Calculated properties

Compound & Space group & System & Theory & Cell volume per atom [Å3/atom] \\
\hline
C$_{5}$TiW$_{4}$ & #38 & - & HSEsol & 10.2 \\
BaCuGaSi$_{2}$ & #119 & - & vdW-DF3-opt1 & 19.5 \\
SnGe3C2 & Cm & - & HSE & 16.3 \\
GeTi & #63 & - & r2SCAN+rVV10 & 17.8 \\
Al$_{2}$BGaN$_{4}$ & #82 & P = 3 GPa & r²SCAN & 9.3 \\
AuScSe$_{2}$ & #160 & - & GGA-PBEsol & 22.8 \\
ScHfCo4 & F-43m & - & WC & 13.0 \\
Al$_{2}$P$_{2}$Sr & #194 & - & r²SCAN & 22.8 \\
CuIr$_{2}$Y$_{2}$ & #71 & - & GGA-PBEsol & 19.0 \\
Ga2SeS4 & C2/m & - & LDA & 20.6 \\
AlCu$_{2}$Pt & #123 & - & MACE-MPA-0 (machine-learned potential) & 13.3 \\
Au$_{2}$GeMnS$_{4}$ & #82 & - & HSE & 21.9 \\